Calculations on an ordered monolayer of the amine C8H19N (R-NH2 → RNH2*, R = octyl) on bare WC(0001), ending in W (Γ = 4.55 molecules nm⁻², 1/cell) with optB88-vdW on rev-vdW-DF2 geometries (remark: not checked against measurements) yield a reaction energy per molecule (from the uncoated surface and the gas, negative if favourable) of -1.98 eV.
Calculations on an ordered monolayer of the sulfonic acid C4H10O3S (R-SO3H → RSO3* + ½ H2, R = butyl) on unmodified tantalum (110) (Γ = 4.35 molecules nm⁻², 1/cell) with BEEF-vdW on rev-vdW-DF2 geometries (remark: not checked against measurements) yield a reaction energy per molecule (from the uncoated surface and the gas, negative if favourable) of -2.40 eV and a work function of the uncoated surface of 5.01 eV.
With r2SCAN+rVV10 on rev-vdW-DF2 geometries, we obtain for an ordered monolayer of the phosphonic acid C11H26NO3P (R-PO(OH)2 → RPO3H* + H*, R = 11-aminoundecyl, H* on a surface anion) on uncoated GaN(10-10) substrate (Γ = 2.43 molecules nm⁻², 2/cell) (remark: not checked against measurements; protons moved, so the layer isn't quite the equation's product) a reaction energy per molecule (from the uncoated surface and the gas, negative if favourable) of -6.35 eV.
Calculations on an ordered monolayer of the alkyne C12H5F17 (R-C≡CH → RCC* + ½ H2, R = 1H,1H,2H,2H-perfluorodecyl) on uncoated TiN(100) substrate (Γ = 3.74 molecules nm⁻², 2/cell) with rev-vdW-DF2 (remark: not checked against measurements) yield a reaction energy per molecule (from the uncoated surface and the gas, negative if favourable) of -0.94 eV, a reaction energy per area (from the uncoated surface and the gas, negative if favourable) of -3.5 eV/nm² and a work function of the uncoated surface of 3.18 eV.
With BEEF-vdW on rev-vdW-DF2 geometries, we obtain for an ordered monolayer of the sulfonic acid C4H10O3S (R-SO3H → RSO3* + H*, R = butyl, H* on a surface anion) on clean α-Al2O3(1-102) surface (Γ = 4.11 molecules nm⁻², 1/cell) (remark: not checked against measurements) a reaction energy per molecule (from the uncoated surface and the gas, negative if favourable) of -3.20 eV.
Calculations on an ordered monolayer of the alcohol C10H5F17O (R-OH → RO* + ½ H2, R = 1H,1H,2H,2H-perfluorodecyl) on unmodified silver (111) (Γ = 3.47 molecules nm⁻², 1/cell) with rev-vdW-DF2 (remark: not checked against measurements) yield a reaction energy per molecule (from the uncoated surface and the gas, negative if favourable) of -0.37 eV, a reaction energy per area (from the uncoated surface and the gas, negative if favourable) of -1.3 eV/nm² and a work function of the uncoated surface of 4.81 eV.
With rev-vdW-DF2, we obtain for an ordered monolayer of the thiol C7H8S (R-SH → RS* + ½ H2, R = benzyl) on unmodified platinum (111) (Γ = 3.75 molecules nm⁻², 1/cell) (remark: not checked against measurements) a reaction energy per molecule (from the uncoated surface and the gas, negative if favourable) of -1.96 eV, a reaction energy per area (from the uncoated surface and the gas, negative if favourable) of -7.4 eV/nm² and a work function of the uncoated surface of 5.98 eV.
Calculations on an ordered monolayer of the phosphonic acid C8H19O3P (R-PO(OH)2 → RPO3H* + H*, R = octyl, H* on a surface anion) on uncoated MgO(100) substrate (Γ = 3.79 molecules nm⁻², 1/cell) with rev-vdW-DF2 (remark: not checked against measurements) yield a reaction energy per molecule (from the uncoated surface and the gas, negative if favourable) of -2.78 eV and a reaction energy per area (from the uncoated surface and the gas, negative if favourable) of -10.5 eV/nm².
With rev-vdW-DF2, we obtain for an ordered monolayer of the thiol C6H6S (R-SH → RS* + H*, R = phenyl, H* on a surface anion) on bare rutile GeO2(110) (2.8 molecules per nm², 1 per cell) (remark: not checked against measurements; sensitive to the slab's thickness) a reaction energy per molecule (from the uncoated surface and the gas, negative if favourable) of -1.73 eV and a reaction energy per area (from the uncoated surface and the gas, negative if favourable) of -4.9 eV/nm².
With BEEF-vdW on rev-vdW-DF2 geometries, we obtain for an ordered monolayer of the phosphonic acid C10H6F17O3P (R-PO(OH)2 → RPO3H* + ½ H2, R = 1H,1H,2H,2H-perfluorodecyl) on unmodified iridium (111) (Γ = 3.14 molecules nm⁻², 2/cell) (remark: not checked against measurements; a thicker slab probably binds a little more strongly) a reaction energy per molecule (from the uncoated surface and the gas, negative if favourable) of -1.48 eV.
With r2SCAN+rVV10 on rev-vdW-DF2 geometries, we obtain for an ordered monolayer of the silanetriol C6H3F5O3Si (O-H* + R-Si(OH)3 → O-Si(OH)2R* + H2O, R = pentafluorophenyl) on β-Si3N4(0001) surface bearing 6.0 OH and 6.0 NH per square nanometer (Γ = 2 molecules nm⁻², 1/cell) (remark: not checked against measurements; the silanes aren't cross-linked; the uncoated surface has a lower, rebuilt form) a reaction energy per molecule (from the uncoated surface and the gas, negative if favourable) of -1.07 eV.
Calculations on an ordered monolayer of the thiol C6H6S (R-SH → RS* + H*, R = phenyl, H* on a surface anion) on pristine (10-10) surface of wurtzite ZnO (Γ = 2.98 molecules nm⁻², 1/cell) with rev-vdW-DF2 (remark: not checked against measurements) yield a reaction energy per molecule (from the uncoated surface and the gas, negative if favourable) of -2.27 eV and a reaction energy per area (from the uncoated surface and the gas, negative if favourable) of -6.8 eV/nm².
With r2SCAN+rVV10 on rev-vdW-DF2 geometries, we obtain for an ordered monolayer of the thiol C4H10S (R-SH → RS* + ½ H2, R = butyl) on bare Nb(110) (3.72 molecules per nm², 2 per cell) (remark: not checked against measurements) a reaction energy per molecule (from the uncoated surface and the gas, negative if favourable) of -3.25 eV and a work function of the uncoated surface of 4.68 eV.
With optB88-vdW on rev-vdW-DF2 geometries, we obtain for an ordered monolayer of the aminosilane C14H16F17NSi (O-H* + R-SiMe2(NMe2) → O-SiMe2R* + HNMe2, R = 1H,1H,2H,2H-perfluorodecyl) on 4H-SiC(0001) with one OH on every top-layer Si atom (Γ = 2.04 molecules nm⁻², 1/cell) (remark: not checked against measurements; on the hexagonally stacked one of this polytype's two terraces; the reference surface relaxed to a lower form) a reaction energy per molecule (from the uncoated surface and the gas, negative if favourable) of -1.48 eV.
With r2SCAN+rVV10 on rev-vdW-DF2 geometries, we obtain for an ordered monolayer of the alcohol C12H26O (R-OH → RO* + ½ H2, R = dodecyl) on unmodified aluminum (111) (Γ = 4.15 molecules nm⁻², 2/cell) (remark: not checked against measurements; a thicker slab binds a little more weakly) a reaction energy per molecule (from the uncoated surface and the gas, negative if favourable) of -2.01 eV.
With BEEF-vdW on rev-vdW-DF2 geometries, we obtain for an ordered monolayer of the thiol C10H5F17S (R-SH → RS* + ½ H2, R = 1H,1H,2H,2H-perfluorodecyl) on bare (001) face of tetragonal W2N adopting the β-Mo2N structure (Γ = 2.18 molecules nm⁻², 2/cell) (remark: not checked against measurements; the uncoated surface has a lower, rebuilt form) a reaction energy per molecule (from the uncoated surface and the gas, negative if favourable) of -2.63 eV.
Calculations on an ordered monolayer of the alkyne C6H10 (R-C≡CH → RCC* + ½ H2, R = butyl) on unmodified gold (111) (Γ = 3.92 molecules nm⁻², 2/cell) with optB88-vdW on rev-vdW-DF2 geometries (remark: not checked against measurements; without the herringbone reconstruction) yield a reaction energy per molecule (from the uncoated surface and the gas, negative if favourable) of -0.16 eV.
With rev-vdW-DF2, we obtain for an ordered monolayer of the phosphonic acid C18H39O3P (R-PO(OH)2 → RPO3H* + H*, R = octadecyl, H* on a surface anion) on bare monoclinic ZrO2(001) (3.73 molecules per nm², 1 per cell) (remark: not checked against measurements; the surface may rebuild to a lower form; includes a rearrangement of the surface) a reaction energy per molecule (from the uncoated surface and the gas, negative if favourable) of -4.68 eV and a reaction energy per area (from the uncoated surface and the gas, negative if favourable) of -17.4 eV/nm².
With BEEF-vdW on rev-vdW-DF2 geometries, we obtain for an ordered monolayer of the alcohol C12H26O (R-OH → RO* + H*, R = dodecyl, H* on a surface anion) on rutile SnO2, clean (110) surface (Γ = 3.11 molecules nm⁻², 2/cell) (remark: not checked against measurements; sensitive to the slab's thickness) a reaction energy per molecule (from the uncoated surface and the gas, negative if favourable) of -2.03 eV.
With r2SCAN+rVV10 on rev-vdW-DF2 geometries, we obtain for an ordered monolayer of the thiol C18H38S (R-SH → RS* + ½ H2, R = octadecyl) on unmodified rhenium (0001) (Γ = 3.81 molecules nm⁻², 1/cell) (remark: not checked against measurements) a reaction energy per molecule (from the uncoated surface and the gas, negative if favourable) of -3.73 eV and a work function of the uncoated surface of 5.18 eV.
Calculations on an ordered monolayer of the amine C18H39N (R-NH2 → RNH2*, R = octadecyl) on unmodified titanium (0001) (Γ = 4.49 molecules nm⁻², 1/cell) with rev-vdW-DF2 (remark: not checked against measurements; r2SCAN+rVV10's magnetism here may be an artefact; without spin, though the layer may be magnetic) yield a reaction energy per molecule (from the uncoated surface and the gas, negative if favourable) of -2.54 eV and a reaction energy per area (from the uncoated surface and the gas, negative if favourable) of -11.4 eV/nm².
With BEEF-vdW on rev-vdW-DF2 geometries, we obtain for an ordered monolayer of the carboxylic acid C13H26O2 (R-COOH → RCOO* + ½ H2, R = dodecyl) on bare CoSi2(111), ending in a Si-Co-Si trilayer (Γ = 5.47 molecules nm⁻², 2/cell) (remark: not checked against measurements; includes a rearrangement of the surface) a reaction energy per molecule (from the uncoated surface and the gas, negative if favourable) of -0.48 eV.
Calculations on an ordered monolayer of the thiol C10H5F17S (R-SH → RS* + ½ H2, R = 1H,1H,2H,2H-perfluorodecyl) on unmodified nickel (111) (Γ = 3.21 molecules nm⁻², 1/cell) with rev-vdW-DF2 (remark: not checked against measurements) yield a reaction energy per molecule (from the uncoated surface and the gas, negative if favourable) of -2.42 eV, a reaction energy per area (from the uncoated surface and the gas, negative if favourable) of -7.8 eV/nm² and a work function of the uncoated surface of 5.38 eV.
Calculations on an ordered monolayer of the carboxylic acid C7HF5O2 (R-COOH → RCOO* + ½ H2, R = pentafluorophenyl) on bare NiAl(110) (4.33 molecules per nm², 2 per cell) with BEEF-vdW on rev-vdW-DF2 geometries (remark: not checked against measurements) yield a reaction energy per molecule (from the uncoated surface and the gas, negative if favourable) of -1.73 eV and a work function of the uncoated surface of 4.89 eV.
With optB88-vdW on rev-vdW-DF2 geometries, we obtain for an ordered monolayer of the carboxylic acid C7H6O2 (R-COOH → RCOO* + H*, R = phenyl, H* on a surface anion) on bare hexagonal La2O3(0001) (2.99 molecules per nm², 2 per cell) (remark: not checked against measurements; includes a rearrangement of the surface) a reaction energy per molecule (from the uncoated surface and the gas, negative if favourable) of -2.43 eV.
Calculations on an ordered monolayer of the alcohol C18H38O (R-OH → RO* + H*, R = octadecyl, H* on a surface anion) on clean β-Ga2O3 (010) surface (Γ = 1.46 molecules nm⁻², 1/cell) with r2SCAN+rVV10 on rev-vdW-DF2 geometries (remark: not checked against measurements; the uncoated surface has a lower, rebuilt form; includes a rearrangement of the surface) yield a reaction energy per molecule (from the uncoated surface and the gas, negative if favourable) of -4.05 eV.
Calculations on an ordered monolayer of the alkene C12H7F17 (C-H* + R-CH=CH2 → C-CH2CH2R*, R = 1H,1H,2H,2H-perfluorodecyl) on diamond(111) with complete H termination of the top C atoms, one H each (Γ = 3.65 molecules nm⁻², 2/cell) with BEEF-vdW on rev-vdW-DF2 geometries (remark: not checked against measurements) yield a reaction energy per molecule (from the uncoated surface and the gas, negative if favourable) of -0.71 eV.
Calculations on an ordered monolayer of the alkyne C20H38 (R-C≡CH → RCC* + ½ H2, R = octadecyl) on bare RuAl(110) (3.99 molecules per nm², 1 per cell) with optB88-vdW on rev-vdW-DF2 geometries (remark: not checked against measurements; r2SCAN+rVV10's magnetism here may be an artefact) yield a reaction energy per molecule (from the uncoated surface and the gas, negative if favourable) of -4.15 eV.
With BEEF-vdW on rev-vdW-DF2 geometries, we obtain for an ordered monolayer of the sulfonic acid C12H26O3S (R-SO3H → RSO3* + H*, R = dodecyl, H* on a surface anion) on bare AlN(10-10) (2.59 molecules per nm², 2 per cell) (remark: not checked against measurements) a reaction energy per molecule (from the uncoated surface and the gas, negative if favourable) of -5.44 eV.
Calculations on an ordered monolayer of the carboxylic acid C3H6O2 (R-COOH → RCOO* + H*, R = ethyl, H* on a surface anion) on rutile TiO2, clean (110) surface (Γ = 2.61 molecules nm⁻², 1/cell) with r2SCAN+rVV10 on rev-vdW-DF2 geometries (remark: not checked against measurements; sensitive to the slab's thickness) yield a reaction energy per molecule (from the uncoated surface and the gas, negative if favourable) of -2.09 eV.
Calculations on an ordered monolayer of the phosphonic acid C18H39O3P (R-PO(OH)2 → RPO3H* + H*, R = octadecyl, H* on a surface anion) on bare tetragonal SrTiO3(001), SrO-ended (4.95 molecules per nm², 3 per cell) with rev-vdW-DF2 (remark: not checked against measurements) yield a reaction energy per molecule (from the uncoated surface and the gas, negative if favourable) of -4.17 eV and a reaction energy per area (from the uncoated surface and the gas, negative if favourable) of -20.7 eV/nm².
Calculations on an ordered monolayer of the carboxylic acid C8H8O2 (R-COOH → RCOO* + ½ H2, R = benzyl) on unmodified tungsten (110) (Γ = 3.54 molecules nm⁻², 1/cell) with r2SCAN+rVV10 on rev-vdW-DF2 geometries (remark: not checked against measurements) yield a reaction energy per molecule (from the uncoated surface and the gas, negative if favourable) of -2.83 eV and a work function of the uncoated surface of 5.02 eV.